## Ru₂LaCP [Cmcm]
PBEsol+DMFT results
largest long-lived d-shell local moment in the paramagnetic state: 0.046 μB
largest instantaneous d-electron local moment: 1.507 μB
mass enhancement m*/m: 1.099

## Ti₂RuCoSb₂ (titanium ruthenium cobalt antimonide) [R3m]
PBEsol+DMFT results
largest long-lived d-shell local moment in the paramagnetic state: 0.226 μB
largest instantaneous d-electron local moment: 1.615 μB
mass enhancement m*/m: 1.204

## TaPd₅Zn₄ intermetallic [P4/mmm]
PBEsol+DMFT results
largest long-lived d-shell local moment in the paramagnetic state: 0.000 μB
largest instantaneous d-electron local moment: 0.678 μB
mass enhancement m*/m: 1.004

## TbMn4Au [F-43m]
PBEsol+DMFT results
remark: not the ground state
largest long-lived d-shell local moment in the paramagnetic state: 2.369 μB
largest instantaneous d-electron local moment: 2.915 μB